AgCuZr2N2S2 (Pm); r²SCAN; average volume per atom: 16.7 A^3/atom
NiCo2SnO6 (No. 146); r2SCAN+U+rVV10; average volume per atom: 9.7 A^3/atom
Y2AgCuO4 (No. 13); r²SCAN; average volume per atom: 15.1 A^3/atom
LiTaIrAl (F-43m); r²SCAN; average volume per atom: 14.4 A^3/atom
NbP2Se7 (No. 55); r2SCAN+rVV10; average volume per atom: 25.4 A^3/atom
CsRb2TlAt4 (P4/mmm); r2SCAN+rVV10; average volume per atom: 44.4 A^3/atom
Ni2ScNbO6 (Pc); r2SCAN+U; average volume per atom: 10.4 A^3/atom
RbZnSb (No. 129); r2SCAN+rVV10; average volume per atom: 30.3 A^3/atom
BaB2C4 (P-6); r²SCAN; average volume per atom: 13.3 A^3/atom
Fe2AgGe (No. 31); r²SCAN; average volume per atom: 14.4 A^3/atom
Hf3TaGaSi (No. 5); r²SCAN; average volume per atom: 18.2 A^3/atom
ScSb3Te6 (R-3m); r2SCAN+rVV10; average volume per atom: 32.4 A^3/atom